Computed values

* tetragonal ZrO2 (P42/nmc) with cation sites 6.25% occupied by Y and O sites 1.56% vacant for compensation and 3.12% vacant uncompensated, unstressed, disorder represented by a single Zr30Y2O61 quasirandom cell: r²SCAN (remark: the same calculation in r2SCAN+rVV10 missed its lab check) mean static permittivity (at fixed strain) 43.3, lowest principal static permittivity (at fixed strain) 21.9, middle principal static permittivity (at fixed strain) 50.1, highest principal static permittivity (at fixed strain) 57.9
* alpha-quartz silicon(IV) oxide in P3_221, trigonal, complex of phosphorus at the silicon position and germanium at the silicon position, charge +1, atom: Ge with 4 O at 1.72 to 1.80 Å, part of the defect: HSE06 ΔSCF on r²SCAN geometries (remark: such values missed their lab check) core-level Ge 2p binding-energy shift (relative to Ge on Si's site at charge 0) 1.30 eV